| Formula | Space group | Theory | Longitudinal wave speed c_L in a polycrystal [km s⁻¹] | Transverse elastic wave velocity in the polycrystal [km s⁻¹] | θ_D from elastic constants [K] |
|---|---|---|---|---|---|
| Ca4Pd | No. 221 | PET-OMat-S (machine-learned potential) | 4.296 | 2.451 | 243.6 |
| NbWV4 | No. 216 | MACE-MPA-0 (machine-learned potential) | 6.174 | 3.267 | 442.7 |
| Y2CoRh2Ge | No. 12 | PBEsol | 5.078 | 2.530 | 331.5 |
| TaNbC | Cm | PBEsol | 6.293 | 3.488 | 483.8 |
| TaNb2Ru3Ni3Cu3 | No. 2 | PBEsol | 5.887 | 3.117 | 441.0 |
| Ba2MgInZn2Ga4 | No. 21 | HSE06 | 4.113 | 2.573 | 292.1 |
| TaGeAs | No. 153 | PBEsol | 4.880 | 2.707 | 355.5 |
| ScZr3N | No. 221 | PET-OMAD-S (machine-learned potential) | 5.692 | 2.999 | 378.5 |
| Ta8Zr3Nb | No. 12 | PBEsol | 4.095 | 1.926 | 243.2 |
| TiRuCoGa | F-43m | SevenNet-0 (machine-learned potential) | 5.649 | 2.475 | 349.8 |
| BaPtAs2 | P2/m | PBEsol | 3.565 | 1.937 | 221.4 |
| Cu2CdSiS2TeSe | No. 1 | PBEsol | 4.540 | 2.260 | 272.0 |
| Sr2AuSb | No. 123 | GAM | 2.951 | 1.690 | 174.2 |
| V3Mo | No. 225 | r2SCAN | 5.851 | 2.056 | 289.7 |
| Al3GaSb3P | R3m | optB88-vdW | 4.881 | 2.836 | 309.9 |
| V6PtSi | No. 200 | r2SCAN | 6.700 | 3.664 | 513.4 |